## Mg2In9Ga [P4/mmm], Cd substituting for Mg, 1 in 4
r2SCAN results
density of states within about 0.4 eV of the Fermi energy: 0.393 states/eV per atom

## AlFe26 [No. 225]
HSE06 results
density of states within about 0.4 eV of the Fermi energy: 0.554 states/eV per atom
spin polarization near the Fermi level: -51.37 %
maximum local spin moment: 3.148 μB

## CaBi2O4(0 1 0) surface [No. 43], slab thickness = 14.9 Å
LDA results
calculated VBM–CBM gap: 1.86 eV

## Zr3Hf2TiPd6 [No. 65]
r2SCAN results
average distance between Hf and its 8 nearest neighbours: 2.761 Å

## Pd2GeSi [No. 99], Ag replacing Pd (10-fold site), 1/16 substitution
AM05 results
remark: doubtful: it includes the strain energy of another functional's geometry
substitution energy E_sub: 1.77 eV

## Sr2NiCu3Si2 [No. 156], neutral Si on the Cu site (site 1 of 3), supercell size: 32 atoms
HSE06 results
density of states within about 0.4 eV of the Fermi energy: 0.317 states/eV per atom

## Mg4ZnIn5(1 1 0) surface [No. 123], slab thickness = 8.9 Å
BEEF-vdW results
remark: doubtful: it includes the strain energy of another functional's geometry
specific surface energy: 0.54 J m⁻²

## Mg7In2Ga2(1 0 0) surface [No. 12], slab thickness = 6.8 Å
r2SCAN results
remark: doubtful: it includes the strain energy of another functional's geometry
specific surface energy: 0.72 J m⁻²

## Mn3Fe2Co2(11-20) surface [No. 166], slab thickness = 4.8 Å
r2SCAN results
remark: doubtful
specific surface energy: 3.26 J m⁻²

## Si2Ge3C3 [No. 8]
r2SCAN results
calculated VBM–CBM gap: 0.69 eV

## Al2C [No. 194], neutral Al on the C site, supercell size: 54 atoms
r2SCAN results
density of states within about 0.4 eV of the Fermi energy: 0.149 states/eV per atom

## BeCdSe2 [No. 122], Ga replacing Be, 1/8 substitution
r2SCAN results
substitution energy E_sub: 1.88 eV

## RuWO5 [No. 38]
PBEsol results
formation energy per atom: -1.62 eV/atom

## CaPtZn3(1 1 0) surface [No. 63], slab thickness = 10.3 Å
SOGGA results
density of states within about 0.2 eV of the Fermi energy: 0.407 states/eV per atom

## Zr2TiSn [No. 123], neutral Ti vacancy, supercell size: 32 atoms
HISS results
density of states within about 0.4 eV of the Fermi energy: 0.812 states/eV per atom

## Ca5Ge3H [No. 140], neutral Ge vacancy (9-fold site), supercell size: 36 atoms
r2SCAN results
density of states within about 0.4 eV of the Fermi energy: 0.396 states/eV per atom

## Mn2Fe5Co [No. 107]
HSE06 results
density of states within about 0.2 eV of the Fermi energy: 0.317 states/eV per atom
spin polarization near the Fermi level: -53.24 %
maximum local spin moment: 3.377 μB

## Fe4ZnGa [C2/m], (110) surface, 14.0 Å film
HSE06 results
net spin moment: 1.84 μB per atom

## Hf2MoPtSi2 [Pmc21], Sn substituting for Si (site 1 of 2), 1 in 8
r²SCAN+SOC results
density of states within about 0.4 eV of the Fermi energy: 0.529 states/eV per atom

## AuCu4In [F-43m], Cd substituting for In, 1 in 4
r2SCAN results
substitution energy E_sub: 0.12 eV

## Ru2CoNi2Al3 [No. 160], neutral Co on the Ru site (8-fold site), supercell size: 32 atoms, reference: pure elements
r2SCAN results
ΔEf: 0.28 eV

## NaBiHf2O6 [No. 146], P replacing O (2-fold site), 1/18 substitution
HSE06 results
remark: doubtful
calculated max. energy gap near EF: 1.039 eV
calculated energy gap between occupied and unoccupied states: 0.539 eV
maximum local spin moment: 0.566 μB

## Pt4CuGa(1 0 0) surface [No. 12], slab thickness = 22.0 Å
r²SCAN+SOC results
density of states within about 0.2 eV of the Fermi energy: 0.590 states/eV per atom

## LaRhSi [No. 198], Sn replacing Si, 1/8 substitution
r²SCAN+SOC results
density of states within about 0.4 eV of the Fermi energy: 0.423 states/eV per atom